{"compound": "gaseous BeS", "system": "name: beryllium monosulfide", "method": "ωB97X-D3(BJ)", "r(Be-S) [Å]": 1.735}